Calculated properties

| Compound | Symmetry | Case | Method | Remark | Energy of formation [eV per atom] |
|---|---|---|---|---|---|
| ordered Hf0.5Zr0.5VS4 | C2/m | ultrathin sheet, 1 layer | r2SCAN+D3(BJ) | - | -1.33 |
| ScK3H4F2 | P-1 | - | GGA-PBEsol | - | -1.30 |
| GaFrSSe | P-1 | - | r²SCAN | - | -1.18 |
| Rh8V | I4/mmm | - | PET-OMAD-S (machine-learned potential) | - | -0.18 |
| ordered TaTe4I0.5Cl0.5 | P1 | - | PET-OMAD-S+D3(BJ) (machine-learned potential) | - | -0.35 |
| ordered Mg0.8Zn0.2In | P-1 | - | HSE06 | doubtful: it includes the strain energy of another functional's geometry | -0.07 |
| HgCd5S3Te2Se | Cm | - | LDA | doubtful: it includes the strain energy of another functional's geometry | -0.45 |
| TaCrFe2Ir12 | Pmm2 | - | PET-OMat-S (machine-learned potential) | not the ground state | -0.24 |
| CoAuSn4 | P4/mmm | - | PET-OMat-S (machine-learned potential) | - | -0.09 |
| Y3PTe2 | P-3m1 | - | r²SCAN | - | -1.72 |
| Ag4In4Te3Se5 | P1 | - | GGA-PBEsol | - | -0.30 |
| NbTiGe | P-62m | - | HSE06 | doubtful: it includes the strain energy of another functional's geometry | -0.67 |
| PtNi3Co2Cr2 | Fmmm | - | PET-OMat-S (machine-learned potential) | - | -0.01 |
| BiPdCa | F-43m | - | HSE06 | doubtful: it includes the strain energy of another functional's geometry | -0.83 |
| Sn2S2TeSe | Pmc21 | - | rev-vdW-DF2 | - | -0.33 |
| Cd3HgS4 | Amm2 | - | WC | - | -0.63 |
| NiCo3Se8 | C2/m | - | TM | doubtful: it includes the strain energy of another functional's geometry | -0.34 |
| Mg4CuIn | C2/c | - | WC | doubtful: it includes the strain energy of another functional's geometry | -0.08 |
| ordered GeS0.5Se1.5 | P-1 | - | rev-vdW-DF2 | - | -0.16 |
| Ti2TaO6 | P-31m | - | GGA-PBEsol | - | -2.99 |
| TiZr2Se6 | P-31m | ultrathin sheet, 1 layer | rVV10 | - | -1.12 |
| NbRb2Br2I4 | C2/m | - | BEEF-vdW | doubtful: it includes the strain energy of another functional's geometry | -1.26 |
| Ga4BNP4 | Cm | - | WC | doubtful: it includes the strain energy of another functional's geometry | -0.31 |
| CrTi5N6 | C2/m | - | PET-OMat-S (machine-learned potential) | not the ground state | -1.55 |